1. ZnSe in R3m, rhombohedral, (112̄0) surface, d_slab = 6.0 Å: HSE electron affinity χ 3.3 eV; vs measured: ZnSe (cubic, F-43m): electron affinity = 4.09 eV
2. AcCsS₂ in R3̄m, rhombohedral, (112̄0) surface, d_slab = 4.4 Å: HSE electron affinity χ 1.6 eV
3. wolframite-type NbGaO₄, (001) surface, d_slab = 9.9 Å: r²SCAN electron affinity χ 4.2 eV
4. SnPbSe₂ in P4/nmm, tetragonal, (001) surface, d_slab = 12.1 Å: GGA-PBEsol electron affinity χ 3.5 eV
5. RbICl in P1̄, triclinic, (100) surface, d_slab = 18.3 Å: r²SCAN electron affinity χ 3.4 eV
6. SnPO₃F in P2₁/c, monoclinic, atomically thin sheet, 2-layer slab: r²SCAN electron affinity χ 2.7 eV
7. Al₂GaPSb₂ in Imm2, orthorhombic, (100) surface, d_slab = 6.3 Å: r²SCAN electron affinity χ 4.9 eV
8. Sb2Se2S, sheet: r2SCAN+D4 (remark: doubtful) electron affinity χ 4.4 eV
9. ordered CdS₀.₈Te₀.₂ in I4̄m2, tetragonal, (100) surface, d_slab = 8.5 Å: r²SCAN electron affinity χ 4.1 eV
10. ordered Rb₀.₅K₀.₅C in Pnma, orthorhombic, (010) surface, d_slab = 14.3 Å: HISS electron affinity χ 0.6 eV
11. InBiSe₃ in Pnma, orthorhombic, (010) surface, d_slab = 6.1 Å: HSE12s (remark: doubtful: the step to a band edge, which was taken from another method's bands, may not hold here) electron affinity χ 3.8 eV
12. ordered In₀.₅Al₀.₅Sb in R3m, rhombohedral, (112̄0) surface, d_slab = 4.5 Å: PBEsol+D3 electron affinity χ 3.6 eV